Calculated properties

Formula  Space group  Method  Remark  Magnetic moment per atom [μ_B/atom]  observed
Al₂Se₆Zn₃  C2  r²SCAN+rVV10  -  0.0  -
chalcopyrite CuAlS2  I-42d  r²SCAN+rVV10  -  0.0  -
BaN  C2/m  rev-vdW-DF2  -  0.0  -
zircon-type AsO₄Y  -  HSE06 hybrid DFT  -  0.0  -
Sc2C  P-3m1  DFT-LDA  -  0.0  -
beta-Ba₂O₄Ti  -  HSE06 hybrid DFT  -  0.0  -
ilmenite O₃SnZn  -  rev-vdW-DF2  -  0.0  -
In₃S₂Te₂  C2/m  r²SCAN+rVV10  -  0.0  -
AsAuS  P2₁  rev-vdW-DF2  -  0.0  -
Sr3Zr2O7  I4/mmm  r2SCAN meta-GGA  -  0.0  -
CaSbO3  R3  r2SCAN meta-GGA  -  0.0  -
AgAsSb₂  P4mm  r²SCAN+rVV10  -  0.0  -
Nb₅S₄  I4/m  r2SCAN meta-GGA  -  0.0  -
CTi₂  Fd-3m  optB88-vdW  -  0.0  -
eta-CFe₂  -  optB88-vdW  -  1.1  CFe2 (ε): saturation moment per atom = 1.15 μB
eta-Fe₃NNb₃  Fd-3m  r2SCAN meta-GGA  -  1.0  -
hexagonal GaTe  -  r²SCAN+rVV10  -  0.0  -
RuSn₂  I4/mcm  r2SCAN meta-GGA  -  0.0  -
BHf₂Ni₂Rh₄  I4/mmm  r2SCAN meta-GGA  -  0.1  -
Ba₂IrO₆Rb  P2₁/c  r2SCAN meta-GGA  the magnetic order is undecided  0.2  -
I₆MgTl₄  Im-3m  r²SCAN+rVV10  -  0.0  -
Hf2CoIn  Fm-3m  r2SCAN meta-GGA  -  0.0  -
Al₂As₂O₇Sr  R-3c  r2SCAN meta-GGA  -  0.0  -
Co7Ge  Pmm2  r2SCAN meta-GGA  -  1.5  -
Cd₂Hg₂Te₅Zn  I-4m2  r2SCAN meta-GGA  -  0.0  -
GaMn₂O₆Pa  R3  r2SCAN meta-GGA  -  0.0  -
MgCr2Se4  C2/m  r2SCAN meta-GGA  the magnetic order is undecided  0.9  -
IrO₂  P4₂/mnm  r2SCAN meta-GGA  -  0.0  -
Sc3ZnGa3  Cmcm  r2SCAN meta-GGA  -  0.0  -
Nb₃S₂Te₄  C2/m  r2SCAN meta-GGA  -  0.0  -
CdNi₄Tm  F-43m  r2SCAN meta-GGA  4f moments left out  0.1  -
CrO₃V  R3c  r²SCAN+U  the magnetic order is undecided  0.0  -